First-principles data

[SevenNet-l3i5 (machine-learned potential)] Zr2Si (I4/mcm), (101) surface, 10.3 Å film: γ_surf = 1.72 J/m²